CoSn2, (100) film, about 13 Å thick, with Ge for the outermost Sn; PBEsol; calculated bandgap: 0.0 eV
Ga<sub>5</sub>InTeS<sub>5</sub> (Cm, monoclinic); HSE06+D3(BJ); calculated bandgap: 2.1 eV